First-principles data

ordered Cd<sub>0.25</sub>Zn<sub>0.75</sub>S<sub>0.5</sub>Se<sub>0.5</sub> (space group P3m1), neutral missing selenium atom (next to 3 Cd and 1 Zn), 32-atom supercell, referenced to the pure elements | PBE+D3(BJ) (remark: doubtful: it includes the strain energy of another functional's geometry) | formation energy: 1.40 eV